Calculated properties

[EAM (force field)] C16 Zr2Ni, +1.5% biaxial strain in the (100) plane: E_strain = 2.024 meV/atom, mean in-plane stress σ∥ (positive = tensile) = 1.240 GPa
[MEAM (force field)] trigonal Co3Cu (#164), -1.5% biaxial strain in the (11-20) plane: E_strain = 5.018 meV/atom, mean in-plane stress σ∥ (positive = tensile) = -4.799 GPa
[SevenNet-0 (machine-learned potential)] orthorhombic PtPdSi2 (#31), -3% biaxial strain in the (001) plane: E_strain = 10.77 meV/atom, mean in-plane stress σ∥ (positive = tensile) = -3.795 GPa
[MACE-MPA-0 (machine-learned potential)] tetragonal BaFe2As2, -2.25% biaxial strain in the (110) plane, other dimensions held: E_strain = 14.69 meV/atom, mean in-plane stress σ∥ (positive = tensile) = -5.612 GPa
[SevenNet-l3i5+D3(BJ) (machine-learned potential)] ZrNBr, atomically thin sheet, -2% biaxial strain in its plane: E_strain = 9.468 meV/atom, average in-plane stress σ2D (+ tensile, − compressive) = -3.123 N/m
[PET-OMat-S (machine-learned potential)] monoclinic AlB3N3P (#8), -1% uniaxial strain along [001]: E_strain = 0.859 meV/atom, stress along the uniaxial loading direction (positive for tension) = -3.263 GPa
[MACE-MPA-0 (machine-learned potential)] Cu2InGaO4 (P-3m1), +2.4% biaxial strain in the (0001) plane: E_strain = 9.681 meV/atom, mean in-plane stress σ∥ (positive = tensile) = 4.773 GPa
[PBE] AgCuO (Cmme), +2% uniaxial strain along [001], other dimensions held: E_strain = 1.326 meV/atom, stress along the uniaxial loading direction (positive for tension) = 1.252 GPa
[PET-MAD-S 1.6+D3(BJ) (machine-learned potential)] trigonal InGaSSe (#164), +1.2% biaxial strain in the (0001) plane: E_strain = 2.305 meV/atom, mean in-plane stress σ∥ (positive = tensile) = 1.188 GPa
[PET-MAD-S 1.6+D3(BJ) (machine-learned potential)] Ru4GeSi3 (R3), +3.6% biaxial strain in the (11-20) plane: E_strain = 30.71 meV/atom, mean in-plane stress σ∥ (positive = tensile) = 10.14 GPa
[PET-OMat-S (machine-learned potential)] tetragonal SrPbSnTiO6 (#82), +0.75% biaxial strain in the (100) plane: E_strain = 1.248 meV/atom, mean in-plane stress σ∥ (positive = tensile) = 2.016 GPa
[LDA] monoclinic GeBr4 (#14), +4.5% biaxial strain in the (001) plane, other dimensions held: E_strain = 7.738 meV/atom, mean in-plane stress σ∥ (positive = tensile) = 0.734 GPa
[PBEsol] orthorhombic Sr2ScTaO6 (#38), +5.4% shear strain between [001] and [100]: E_strain = 8.307 meV/atom, shear component of the stress tensor = 3.771 GPa
[SevenNet-0 (machine-learned potential)] GaAs, -1% biaxial strain in the (001) plane: E_strain = 1.247 meV/atom, mean in-plane stress σ∥ (positive = tensile) = -0.844 GPa
[Vashishta (force field)] InP, +2.4% biaxial strain in the (001) plane: E_strain = 8.200 meV/atom, mean in-plane stress σ∥ (positive = tensile) = 2.060 GPa
[PBE] hcp Ag, -2.4% biaxial strain in the (0001) plane (remark: doubtful): E_strain = 12.13 meV/atom
[BKS (force field)] orthorhombic SiO2 (#64), +1% uniaxial strain along [010]: E_strain = 0.363 meV/atom, stress along the uniaxial loading direction (positive for tension) = 0.743 GPa
[PET-OMat-S (machine-learned potential)] hexagonal Sc2LuAlO6 (#187), -3% uniaxial strain along [0001]: E_strain = 6.960 meV/atom, stress along the uniaxial loading direction (positive for tension) = -6.047 GPa
[PET-OMat-S (machine-learned potential)] rhombohedral Co3Cu4 (#166), +3% biaxial strain in the (0001) plane: E_strain = 20.48 meV/atom, mean in-plane stress σ∥ (positive = tensile) = 9.064 GPa
[rigid-ion Morse (force field)] Sn3GeO8 (C2/m), +3% biaxial strain in the (001) plane: E_strain = 21.62 meV/atom, mean in-plane stress σ∥ (positive = tensile) = 9.899 GPa
[MACE-MPA-0+D3(BJ) (machine-learned potential)] Hf3SnSe2S6, atomically thin sheet, +1.5% biaxial strain in its plane: E_strain = 4.623 meV/atom, average in-plane stress σ2D (+ tensile, − compressive) = 1.192 N/m
[PET-OMat-S (machine-learned potential)] monoclinic Sn2GeSi (#8), +1.6% uniaxial strain along [100], other dimensions held: E_strain = 2.118 meV/atom, stress along the uniaxial loading direction (positive for tension) = 1.461 GPa
[PET-OMat-S (machine-learned potential)] tetragonal Tl5Te3 (#140), +2% biaxial strain in the (100) plane, other dimensions held: E_strain = 4.359 meV/atom, mean in-plane stress σ∥ (positive = tensile) = 0.971 GPa
[PET-OMat-S (machine-learned potential)] monoclinic Ga4Al2PAs5 (#8), +3% biaxial strain in the (100) plane: E_strain = 18.09 meV/atom, mean in-plane stress σ∥ (positive = tensile) = 3.972 GPa
[r2SCAN] orthorhombic In4GaAs5 (#44), +2.25% shear strain between [010] and [100]: E_strain = 0.913 meV/atom, shear component of the stress tensor = 0.472 GPa
[PBE] orthorhombic GeSi2O6 (#21), +2.4% biaxial strain in the (001) plane, other dimensions held: E_strain = 12.27 meV/atom, mean in-plane stress σ∥ (positive = tensile) = 5.342 GPa
[SevenNet-l3i5 (machine-learned potential)] trigonal Y2O2Se (#164), +2% uniaxial strain along [0001], other dimensions held: E_strain = 3.848 meV/atom, stress along the uniaxial loading direction (positive for tension) = 3.430 GPa
[PET-MAD-S 1.6 (machine-learned potential)] Sn3GeSi2N8 (Pm), +2% biaxial strain in the (001) plane, other dimensions held: E_strain = 11.78 meV/atom, mean in-plane stress σ∥ (positive = tensile) = 6.702 GPa
[PBE] monoclinic InGa2AlO6 (#8), +1.6% biaxial strain in the (001) plane: E_strain = 5.348 meV/atom, mean in-plane stress σ∥ (positive = tensile) = 4.463 GPa
[SevenNet-l3i5 (machine-learned potential)] rhombohedral AlIn3O6 (#146), -1.6% biaxial strain in the (11-20) plane: E_strain = 5.110 meV/atom, mean in-plane stress σ∥ (positive = tensile) = -4.373 GPa
[PBE+D4] tetragonal MgZnO2 (#115), -2% biaxial strain in the (001) plane: E_strain = 2.980 meV/atom, mean in-plane stress σ∥ (positive = tensile) = -1.958 GPa
[PBEsol] monoclinic AsB3O6 (#5), +3% uniaxial strain along [001], other dimensions held: E_strain = 5.104 meV/atom, stress along the uniaxial loading direction (positive for tension) = 5.197 GPa, hole effective mass mh* harmonically averaged over directions = 3.175 m₀